DFT results

At the harmonic transition-state theory on r²SCAN+rVV10//rev-vdW-DF2 level, SiHCl3(ads) → SiCl3(ads) + H(ads) on C54 TiSi2(111) (Si termination, CH3CH(CH3)O precoverage 4.4 nm⁻²) (1.36 nm² surface supercell) (remark: the same calculation in rev-vdW-DF2 missed its lab check on clean surfaces' barriers; the layer has a lower arrangement that the search missed; the barrier may be too high, as the path starts above the reactants' lowest state; the surface itself rearranges; counts from the reactant's rearranged layer; the top may be too high, as its layer is in a higher form than the reactant's; the search may have missed a lower arrangement of the layer; the barrier may be too low, as DFT didn't follow the whole path; may be too fast, as any rise to the separated fragments isn't counted) shows a log10 of the reactive sticking coefficient at 300 °C, neglecting site blocking by the layer of -15.8.

At the harmonic transition-state theory on RPBE//rev-vdW-DF2 level, the reaction CoCp(CO)2* → CoCp(CO)* + CO* on Si-terminated CoSi2(111) precovered with 8.1 H per nm² (1.49 nm² surface supercell) (remark: the layer has a lower arrangement that the search missed; may be too fast, as any rise to the separated fragments isn't counted) shows a log10 of the reactive sticking coefficient at 300 °C, neglecting site blocking by the layer of -14.6.

According to harmonic transition-state theory on optB88-vdW//rev-vdW-DF2, the reaction NiCp(NO)* → Ni(NO)* + (Cp)* on Ni/Si-terminated NiSi(111) precovered with 5.2 CH3 per nm² (1.16 nm² surface supercell) (remark: the same calculation in rev-vdW-DF2 missed its lab check on clean surfaces' barriers; the layer rearranges into a higher form than its reference, and a lower one may exist; a lower path may have been missed; may be too fast, as any rise to the separated fragments isn't counted) has a log10 of the reactive sticking coefficient at 300 °C, neglecting site blocking by the layer of -11.3.

At the harmonic transition-state theory on RPBE//rev-vdW-DF2 level, the reaction Ru(CH2CHCHCH2)(PhEt)* → Ru(CH2CHCHCH)(PhEt)* + H* on Ru(0001) precovered with 0.6 PhEt per nm² (1.59 nm² cell, PhEt: ethylbenzene) (remark: may be too fast, as any rise to the separated fragments isn't counted) shows a log10 of the reactive sticking coefficient at 300 °C, neglecting site blocking by the layer of -6.1.

According to harmonic transition-state theory on RPBE//rev-vdW-DF2, the reaction Mo(C6H6)(CO)3* → Mo(cyclo[CCHCHCHCHCH])(CO)3* + H* on Mo(110) precovered with 9.1 CO per nm² (1.75 nm² cell) (remark: the barrier may be too high, as the path starts above the reactants' lowest state; any barrier to entering the layer is left out; may be too fast, as any rise to the separated fragments isn't counted) has a log10 of the reactive sticking coefficient at 300 °C, neglecting site blocking by the layer of -24.2.

According to harmonic transition-state theory on rev-vdW-DF2, scission of SiH3N(CH3)2* into N(CH3)2* and SiH3* on Si-terminated WSi2 (112) in its tetragonal form, precovered with 9.6 CO per nm² (1.24 nm² surface supercell) (remark: this method missed its lab check on clean surfaces' barriers; the layer has a lower arrangement that the search missed; the surface itself rearranges; counts from the reactant's rearranged layer; the top may be too high, as its layer is in a higher form than the reactant's; the search may have missed a lower arrangement of the layer; may include a further rebuilding of the surface; the layer is metastable; may be too fast, as any rise to the separated fragments isn't counted) has a log10 of the reactive sticking coefficient at 300 °C, neglecting site blocking by the layer of -13.4.

At the harmonic transition-state theory on r²SCAN+rVV10//rev-vdW-DF2 level, the reaction Rh(MeCp)(chd)* → Rh(cyclo[C(CH2)CHCHCHCH])(chd)* + H* on Rh(111) precovered with 7.6 O per nm² (1.57 nm² cell, chd: 1,3-cyclohexadiene) (remark: the same calculation in rev-vdW-DF2 missed its lab check on clean surfaces' barriers; the layer has a lower arrangement that the search missed; the barrier may be too high, as the path starts above the reactants' lowest state; the layer rearranges into a higher form than its reference, and a lower one may exist; the search may have missed a lower arrangement of the layer; any barrier to entering the layer is left out; the slab's lower magnetic state isn't used; may be too fast, as any rise to the separated fragments isn't counted) shows a log10 of the reactive sticking coefficient at 300 °C, neglecting site blocking by the layer of 0.0.

At the harmonic transition-state theory on RPBE//rev-vdW-DF2 level, the reaction AlH(CH3)2* → AlH(CH3)* + CH3* on Al-terminated θ-CuAl2(001) precovered with 9.6 Cl per nm² (1.46 nm² cell) (remark: the layer has a lower arrangement that the search missed; the barrier may be too high, as the path starts above the reactants' lowest state; the surface itself rearranges; the layer rearranges into a higher form than its reference, and a lower one may exist; may include a further rebuilding of the surface; any barrier to entering the layer is left out) shows a log10 of the reactive sticking coefficient at 300 °C, neglecting site blocking by the layer of -16.3.

At the harmonic transition-state theory on rev-vdW-DF2 level, the reaction Si2H6* → 2 SiH3* on Si-terminated TaSi2(10-12) precovered with 9.2 Cl per nm² (1.53 nm² cell) (remark: this method missed its lab check on clean surfaces' barriers; the layer has a lower arrangement that the search missed; the surface itself rearranges; counts from the reactant's rearranged layer; the top may be too high, as its layer is in a higher form than the reactant's; may include a further rebuilding of the surface; the layer is metastable; only an estimate, as no saddle converged) shows a log10 of the reactive sticking coefficient at 300 °C, neglecting site blocking by the layer of -27.6.

According to harmonic transition-state theory on r²SCAN+rVV10//rev-vdW-DF2, MoF6* → MoF5* + F* on Si-terminated Mo3Si(110) with 14.8 F nm⁻² preadsorbed (1.35 nm² surface supercell) (remark: the same calculation in rev-vdW-DF2 missed its lab check on clean surfaces' barriers; the layer has a lower arrangement that the search missed; the saddle has no imaginary mode on a rigid slab; the surface itself rearranges; the layer rearranges into a higher form than its reference, and a lower one may exist; may include a further rebuilding of the surface; any barrier to entering the layer is left out) has a log10 of the reactive sticking coefficient at 300 °C, neglecting site blocking by the layer of 0.0.

According to harmonic transition-state theory on rev-vdW-DF2, the reaction Ir(C2H4)2(Cp)* → Ir(cyclo[CCHCHCHCH])(C2H4)2* + H* on Ir(111) precovered with 5.6 NH per nm² (1.61 nm² surface supercell) (remark: this method missed its lab check on clean surfaces' barriers; counts from the reactant's rearranged layer; the search may have missed a lower arrangement of the layer; may be too fast, as any rise to the separated fragments isn't counted) has a log10 of the reactive sticking coefficient at 300 °C, neglecting site blocking by the layer of -2.3.

At the harmonic transition-state theory on optB88-vdW//rev-vdW-DF2 level, the reaction Co(iPr-dad)2* → Co(iPr-dad)* + iPr-dad* on Co/Si-terminated CoSi(100) precovered with 2.6 CH3 per nm² (1.56 nm² cell, iPr-dad: 1,4-diisopropyl-1,4-diazabutadiene) (remark: the same calculation in rev-vdW-DF2 missed its lab check on clean surfaces' barriers; any barrier to entering the layer is left out; no saddle, and the path may rise further; may be too fast, as any rise to the separated fragments isn't counted) shows a log10 of the reactive sticking coefficient at 300 °C, neglecting site blocking by the layer of -6.3.